{"compound": "RbLiU2Se5", "space_group": "I4/mcm, #140", "method": "r²SCAN+rVV10 shifted to the HSE06 gap", "refractive index extrapolated to infinite wavelength": 2.95, "ε_inf": 8.68, "optical constant n at 589 nm": 2.70, "long-wavelength refractive-index anisotropy": 0.653, "optical birefringence at 589 nm": 0.041, "photon energy at which the direct absorption coefficient reaches 1 μm⁻¹ [eV]": 1.14}
{"compound": "Sr3In(BO3)3", "space_group": "R-3, #148", "method": "r2SCAN", "electron effective mass in the ab plane [m_0]": 0.66, "effective electron mass in the c direction [m_0]": 0.55}
{"compound": "CaLaPdZn", "space_group": "F-43m", "method": "r2SCAN", "imaginary part of the interband dielectric function at 3 eV": 8.0, "imaginary part of the interband dielectric function at 5 eV": 11}
{"compound": "C5H5AgClN5O4", "space_group": "P-1, #2", "method": "r²SCAN+rVV10", "principal EFG component Vzz at the Ag site [×10²¹ V/m²]": -22.1, "Ag quadrupolar asymmetry parameter ηQ": 0.17, "principal EFG component Vzz at the Cl site [×10²¹ V/m²]": 0.60, "Cl quadrupolar asymmetry parameter ηQ": 0.09, "modulus of the chlorine nuclear quadrupole coupling e²Qq/h [MHz]": 1.18, "position of the highest-frequency peak in the chlorine NQR spectrum [MHz]": 0.590}
{"compound": "CsSrNbO4", "space_group": "P21/m, #11", "method": "r2SCAN", "electron effective mass for density of states calculations [m_0]": 0.60, "effective DOS Nc (T = 300 K) [cm⁻³]": 1.2e+19, "gap to the next-higher conduction band [eV]": 0.69, "mh [m_0]": 4.9, "DOS effective mass m*_DOS (holes) [m_0]": 10, "effective DOS Nv (T = 300 K) [cm⁻³]": 8.2e+20}
{"compound": "C12H12N2O8U", "space_group": "P-1, #2", "method": "r²SCAN+rVV10 shifted to the HSE06 gap", "589 nm refractive index along an indicatrix axis inclined at 20° to b": 1.62, "index of refraction at 589 nm along a principal axis tilted 28° from a": 1.87, "principal refractive index at 589 nm (axis inclined 26° to c)": 1.95}
{"compound": "LaAlSi", "space_group": "I-4m2", "method": "r2SCAN", "11 component of the elastic stiffness tensor in Voigt notation [GPa]": 127, "12 component of the elastic stiffness tensor in Voigt notation [GPa]": 52.7, "13 component of the elastic stiffness tensor in Voigt notation [GPa]": 47.7, "33 component of the elastic stiffness tensor in Voigt notation [GPa]": 185, "44 component of the elastic stiffness tensor in Voigt notation [GPa]": 65.3, "66 component of the elastic stiffness tensor in Voigt notation [GPa]": 72.4}
{"compound": "NdNiSn", "space_group": "Pnma, #62", "method": "r2SCAN", "5d orbital population per Nd atom (occupied states)": 2.3, "occupied Nd 5d band centre relative to EF [eV]": -2.11, "3d orbital population per Ni atom (occupied states)": 8.9, "occupied Ni 3d band centre relative to EF [eV]": -1.53, "5s orbital population per Sn atom (occupied states)": 1.4, "occupied Sn 5s band centre relative to EF [eV]": -7.61}
{"compound": "C4H4CoN2O6V2", "space_group": "C2/c, #15", "method": "r²SCAN+rVV10", "average net Bader charge per Co atom [e]": 1.51, "average net Bader charge per V atom [e]": 2.26, "average net Bader charge per C atom [e]": 0.57, "average net Bader charge per O atom [e]": -1.03, "average net Bader charge per N atom [e]": -1.31, "average net Bader charge per H atom [e]": 0.12}
{"compound": "Co2Ir", "space_group": "P6/mmm, #191", "method": "r2SCAN", "3d orbital population per Co atom (occupied states)": 7.7, "occupied Co 3d band centre relative to EF [eV]": -2.91, "5d orbital population per Ir atom (occupied states)": 8.1, "occupied Ir 5d band centre relative to EF [eV]": -3.31}
{"compound": "BaPtSb", "space_group": "P-6m2, #187", "method": "r²SCAN+rVV10", "reflectance dip wavelength [nm]": 400, "minimum reflectance of the dip [%]": 17}
{"compound": "PbMnO3", "space_group": "C2/c, #15", "method": "r²SCAN+U", "magnetization M [μB per atom]": 0.00}
{"compound": "ZrBi2", "space_group": "C2/m, #12", "method": "r²SCAN+rVV10", "reflectance dip wavelength [nm]": 610, "minimum reflectance of the dip [%]": 49}
{"compound": "Y2Pt3AlSi4", "space_group": "P-4m2", "method": "r2SCAN", "absorption cross section per particle volume (C_abs/V) for a small sphere immersed in water, 400 to 700 nm [μm²/μm³]": 15, "absorption cross section per particle volume (C_abs/V) for a small sphere immersed in water, 700 to 1350 nm [μm²/μm³]": 8.0}
{"compound": "ordered Hf0.5Zr0.5Al", "space_group": "Amm2, #38", "method": "r2SCAN", "5d orbital population per Hf atom (occupied states)": 3.1, "occupied Hf 5d band centre relative to EF [eV]": -1.59, "4d orbital population per Zr atom (occupied states)": 3.1, "occupied Zr 4d band centre relative to EF [eV]": -1.51, "3p orbital population per Al atom (occupied states)": 2.3, "occupied Al 3p band centre relative to EF [eV]": -2.66}
{"compound": "ThCr2Si2-type CeIr2Si2", "method": "r2SCAN", "modulus of elasticity in shear [GPa]": 116, "Young's modulus E [GPa]": 280, "Poisson's ratio": 0.20, "theoretical density [g cm⁻³]": 11.3, "bulk modulus B [GPa]": 156, "elastic anisotropy index Aᵁ": 0.22}
{"compound": "Mg3Au4In4", "space_group": "Immm, #71", "method": "r2SCAN", "D(EF) with spin-orbit interaction [per eV per atom]": 0.34}
{"compound": "Hf3NiAu2Zn3", "space_group": "P-62m", "method": "r2SCAN", "imaginary part of the interband dielectric function at 0.5 eV": 49, "imaginary part of the interband dielectric function at 0.75 eV": 41, "imaginary part of the interband dielectric function at 1 eV": 25, "imaginary part of the interband dielectric function at 1.25 eV": 21, "imaginary part of the interband dielectric function at 1.5 eV": 28, "imaginary part of the interband dielectric function at 2 eV": 26}
{"compound": "Zr2Zn2In", "space_group": "P4/mbm", "method": "r2SCAN", "absorption cross section per particle volume (C_abs/V) for a small sphere immersed in water, 400 to 700 nm [μm²/μm³]": 14, "absorption cross section per particle volume (C_abs/V) for a small sphere immersed in water, 700 to 1350 nm [μm²/μm³]": 4.6}
{"compound": "BaLa2MnS5", "space_group": "I4/mcm", "method": "r2SCAN", "modulus of elasticity in shear [GPa]": 31.7, "Young's modulus E [GPa]": 80.8, "Poisson's ratio": 0.27, "theoretical density [g cm⁻³]": 4.71, "bulk modulus B [GPa]": 59.2, "elastic anisotropy index Aᵁ": 0.05}
{"compound": "Sc4RhZn2In", "space_group": "R-3m", "method": "r2SCAN", "imaginary part of the interband dielectric function at 0.5 eV": 69, "imaginary part of the interband dielectric function at 0.75 eV": 48, "imaginary part of the interband dielectric function at 1 eV": 21, "imaginary part of the interband dielectric function at 1.25 eV": 18, "imaginary part of the interband dielectric function at 1.5 eV": 17, "imaginary part of the interband dielectric function at 2 eV": 14}
{"compound": "BaAlBO4", "space_group": "Cm, #8", "method": "r2SCAN", "2p orbital population per O atom (occupied states)": 5.2, "band center ε_2p − E_VBM of occupied O states [eV]": -2.52}
{"compound": "Br3Cl", "space_group": "P-1, #2", "method": "r²SCAN+rVV10", "electron effective mass me* at 11° from c [m_0]": 0.88, "electron mass 12° off the [1−10] direction [m_0]": 1.4, "electron effective mass along [110] [m_0]": 14}
{"compound": "KCmGeSe4", "space_group": "P21, #4", "method": "r²SCAN+rVV10", "M_tot [μB per formula unit]": 0.00}